Simulation summary

r2SCAN+rVV10 run on amorphous InGaZnO4, reaction Zn-O + HBr → Zn-Br + H-O of one molecule with one Zn-O bond, at one 2.01 Å bond picked as typical, with the attacked Zn bonded to 4 O, and the leaving O to 2 Zn and 2 In at angles of 107°, 118° and 127° to the bond, before the molecule comes (remark: a learned potential made the glass) finished: net Bader charge of the zinc atom under attack = 1.27 e, QTAIM charge of the leaving O atom = -1.28 e